{"formula": "Zr₂NiS₄", "sg": "Cm", "case": "-4.5% uniaxial deformation along [010], cell otherwise fixed", "xc": "r2SCAN", "mean distance to the nearest neighbour [Å]": 2.340, "shortest distance from Zr to its first shell of neighbours [Å]": 2.539, "longest distance from Zr to its first shell of neighbours [Å]": 2.976}
{"formula": "Co₈Pt", "sg": "I4/mmm", "case": "+1% uniaxial deformation along [110], cell otherwise fixed", "xc": "PBEsol", "mean distance to the nearest neighbour [Å]": 2.423, "shortest distance from Pt to its first shell of neighbours [Å]": 2.547, "longest distance from Pt to its first shell of neighbours [Å]": 2.558}
{"formula": "TiMn₂Pt", "sg": "P4/mmm", "case": "+−+− spin arrangement", "xc": "PBEsol", "mean distance to the nearest neighbour [Å]": 2.649}
{"formula": "La6O6SeS2", "sg": "P-31m", "case": "on the lattice of Yb6O6SeS2", "xc": "r2SCAN", "mean distance to the nearest neighbour [Å]": 2.342, "mean distance from the La site to its 4 nearest neighbours [Å]": 2.255}
{"formula": "HfTaTi₂O₈", "sg": "C2/m", "case": "(001) biaxial strain, ε_∥ = +4.5%, ε_⊥ = 0", "xc": "r2SCAN", "mean distance to the nearest neighbour [Å]": 2.044, "shortest distance from O to its first shell of neighbours [Å]": 2.024, "longest distance from O to its first shell of neighbours [Å]": 2.131}
{"formula": "CsUZrTe₅", "sg": "Pmma", "case": "[001]–[010] shear strain: +2.25%", "xc": "PBEsol", "mean distance to the nearest neighbour [Å]": 3.074, "shortest distance from Zr to its first shell of neighbours [Å]": 2.890, "longest distance from Zr to its first shell of neighbours [Å]": 3.099}
{"formula": "In₅GaAs₂Sb₄", "sg": "Pm", "case": "+1% uniaxial deformation along [010], cell otherwise fixed", "xc": "r2SCAN", "mean distance to the nearest neighbour [Å]": 2.889, "shortest distance from Sb to its first shell of neighbours [Å]": 2.981, "longest distance from Sb to its first shell of neighbours [Å]": 3.126}
{"formula": "RuO₄", "sg": "C2/c", "xc": "r2SCAN+D3(BJ)", "remark": "doubtful", "mean distance to the nearest neighbour [Å]": 1.688, "shortest distance from O to its first shell of neighbours [Å]": 1.688, "longest distance from O to its first shell of neighbours [Å]": 1.689}
{"formula": "Ag₈Li", "sg": "P-3m1", "case": "lattice fixed to that of Ag₈Cu", "xc": "r2SCAN", "mean distance to the nearest neighbour [Å]": 2.829, "mean distance from the Li site to its 12 nearest neighbours [Å]": 2.813}
{"formula": "MnIr3Pd", "sg": "Imm2", "case": "on the lattice of MnCo3Pd", "xc": "PBEsol", "mean distance to the nearest neighbour [Å]": 2.464, "mean distance from the Ir site to its 12 nearest neighbours [Å]": 2.517}
{"formula": "VOCl2", "sg": "C2/m", "case": "on the lattice of NbOCl2", "xc": "r2SCAN+rVV10", "mean distance to the nearest neighbour [Å]": 2.140, "mean distance from the V site to its 2 nearest neighbours [Å]": 1.915}
{"formula": "Hg₂SiGe₂", "sg": "Cm", "case": "lattice fixed to that of Sn₂SiGe₂", "xc": "r2SCAN", "mean distance to the nearest neighbour [Å]": 2.469, "mean distance from the Hg site to its 4 nearest neighbours [Å]": 2.801}
{"formula": "CoMo2Ru3", "sg": "P-6m2", "case": "on the lattice of WMo2Ru3", "xc": "r2SCAN", "mean distance to the nearest neighbour [Å]": 2.705, "mean distance from the Co site to its 12 nearest neighbours [Å]": 2.715}
{"formula": "CoSc₂O", "sg": "R-3m", "case": "-3% uniaxial deformation along [0001], cell otherwise fixed", "xc": "r2SCAN", "mean distance to the nearest neighbour [Å]": 2.318, "shortest distance from Sc to its first shell of neighbours [Å]": 2.244, "longest distance from Sc to its first shell of neighbours [Å]": 2.244}
{"formula": "VCr2Mn3", "sg": "P4/mmm", "case": "+2.25% shear strain between [001] and [110]", "xc": "r2SCAN", "mean distance to the nearest neighbour [Å]": 2.405, "shortest distance from Mn to its first shell of neighbours [Å]": 2.400, "longest distance from Mn to its first shell of neighbours [Å]": 2.482}
{"formula": "Mn₂FeCoNi₂", "sg": "P3m1", "case": "[11-20]–[1-100] shear strain: +1.5%", "xc": "r2SCAN", "mean distance to the nearest neighbour [Å]": 2.444, "shortest distance from Co to its first shell of neighbours [Å]": 2.416, "longest distance from Co to its first shell of neighbours [Å]": 2.928}
{"formula": "AgInSe₂", "sg": "P4₂/m", "case": "+1% uniaxial deformation along [100], cell otherwise fixed", "xc": "HSE06", "mean distance to the nearest neighbour [Å]": 2.523, "shortest distance from Ag to its first shell of neighbours [Å]": 2.490, "longest distance from Ag to its first shell of neighbours [Å]": 2.494}
{"formula": "TiBr₂I₂", "sg": "Cmmm", "case": "[001]–[100] shear strain: +5.4%", "xc": "HSE06+D3", "mean distance to the nearest neighbour [Å]": 2.553, "shortest distance from Ti to its first shell of neighbours [Å]": 2.394, "longest distance from Ti to its first shell of neighbours [Å]": 2.394}
{"formula": "NiSi", "sg": "Pmmn", "case": "[010]–[100] shear strain: +3.6%", "xc": "r2SCAN", "mean distance to the nearest neighbour [Å]": 2.333, "shortest distance from Si to its first shell of neighbours [Å]": 2.333, "longest distance from Si to its first shell of neighbours [Å]": 2.410}
{"formula": "Mo₄Se₃Te₅", "case": "2D sheet", "xc": "r2SCAN", "mean distance to the nearest neighbour [Å]": 2.631, "height between the outermost atoms [Å]": 3.934, "lattice constant a [Å]": 3.401, "lattice constant b [Å]": 12.48, "mean distance from the Mo site to its 6 nearest neighbours [Å]": 2.692}
{"formula": "Hg₂MgSeTe₂", "sg": "P3m1", "case": "lattice fixed to that of Hg₂CdSeTe₂", "xc": "r2SCAN", "mean distance to the nearest neighbour [Å]": 2.770, "mean distance from the Mg site to its 4 nearest neighbours [Å]": 2.736}
{"formula": "La₂TiZnAs₂O₂", "sg": "P-4m2", "case": "+1.5% uniaxial deformation along [100], cell otherwise fixed", "xc": "r2SCAN", "mean distance to the nearest neighbour [Å]": 2.469, "shortest distance from As to its first shell of neighbours [Å]": 2.562, "longest distance from As to its first shell of neighbours [Å]": 2.580}
{"formula": "Ge3Bi6SbAs2", "sg": "C2/m", "case": "on the lattice of Sn3Bi6SbAs2", "xc": "r2SCAN", "mean distance to the nearest neighbour [Å]": 3.058, "mean distance from the Ge site to its 6 nearest neighbours [Å]": 3.077}
{"formula": "AuIn₃As₂S₂", "sg": "P-4m2", "case": "lattice fixed to that of AgIn₃As₂S₂", "xc": "PBEsol", "mean distance to the nearest neighbour [Å]": 2.549, "mean distance from the Au site to its 4 nearest neighbours [Å]": 2.496}
{"formula": "NaAlGeSe₄", "sg": "I-4", "case": "lattice fixed to that of AgAlGeSe₄", "xc": "PBEsol", "mean distance to the nearest neighbour [Å]": 2.421, "mean distance from the Na site to its 4 nearest neighbours [Å]": 2.702}
{"formula": "Sr₁₀N₄SeS₃", "sg": "P1", "case": "(010) biaxial strain, ε_∥ = -3%, ε_⊥ = 0", "xc": "HSE06", "mean distance to the nearest neighbour [Å]": 2.601, "shortest distance from S to its first shell of neighbours [Å]": 2.909, "longest distance from S to its first shell of neighbours [Å]": 3.125}
{"formula": "Mn₂C", "sg": "Pnnm", "case": "+1.6% uniaxial deformation along [010], cell otherwise fixed", "xc": "PBEsol", "mean distance to the nearest neighbour [Å]": 1.918, "shortest distance from C to its first shell of neighbours [Å]": 1.918, "longest distance from C to its first shell of neighbours [Å]": 1.946}
{"formula": "Ti₆NbAl₅", "sg": "Cmmm", "case": "(010) biaxial strain, ε_∥ = +2.4%, ε_⊥ = 0", "xc": "r2SCAN", "mean distance to the nearest neighbour [Å]": 2.745, "shortest distance from Ti to its first shell of neighbours [Å]": 2.701, "longest distance from Ti to its first shell of neighbours [Å]": 3.441}
{"formula": "ZnTeSe₂", "sg": "C2/m", "xc": "rev-vdW-DF2", "remark": "doubtful", "mean distance to the nearest neighbour [Å]": 2.547, "mean distance from the Zn site to its 2 nearest neighbours [Å]": 2.449}
{"formula": "SnBi₄S₇", "sg": "Cm", "case": "-4.5% uniaxial deformation along [100], cell otherwise fixed", "xc": "HSE06", "mean distance to the nearest neighbour [Å]": 2.725, "shortest distance from S to its first shell of neighbours [Å]": 2.623, "longest distance from S to its first shell of neighbours [Å]": 3.076}
{"formula": "W₃MoSi₂", "sg": "Fmm2", "case": "+2% uniaxial deformation along [100], cell otherwise fixed", "xc": "r2SCAN", "mean distance to the nearest neighbour [Å]": 2.540, "shortest distance from W to its first shell of neighbours [Å]": 2.559, "longest distance from W to its first shell of neighbours [Å]": 3.179}
{"formula": "NiCO5", "sg": "P1", "case": "spins up-up-down-down", "xc": "rVV10", "mean distance to the nearest neighbour [Å]": 1.373}